Computed values

Ba3Lu2Zn5O11 (space group F-43m) by r²SCAN => magnitude of CQ(Lu) 14.1 MHz, highest nuclear quadrupole resonance frequency of lutetium 3.03 MHz
orthorhombic ordered Cs0.25K0.5Li0.25Cl (space group Cmcm) by r2SCAN+rVV10 => magnitude of CQ(K) 0.612 MHz, highest nuclear quadrupole resonance frequency of potassium 0.335 MHz, electric field gradient Vzz at Li -0.038 ×10²¹ V/m², electric field gradient asymmetry η at the lithium nucleus 0.68, magnitude of CQ(Li) 0.037 MHz, highest nuclear quadrupole resonance frequency of lithium 0.020 MHz
tetragonal Cs2KMg2F7 (space group I4/mmm) by r²SCAN => magnitude of CQ(K) 0.174 MHz, highest nuclear quadrupole resonance frequency of potassium 0.087 MHz, electric field gradient Vzz at Mg -1.00 ×10²¹ V/m², electric field gradient asymmetry η at the magnesium nucleus 0.00, magnitude of CQ(Mg) 4.79 MHz, highest nuclear quadrupole resonance frequency of magnesium 1.44 MHz
tetragonal Mg30AlVO32 (space group P4/mmm) by r2SCAN+U => magnitude of CQ(V) 1.34 MHz, highest nuclear quadrupole resonance frequency of vanadium 0.286 MHz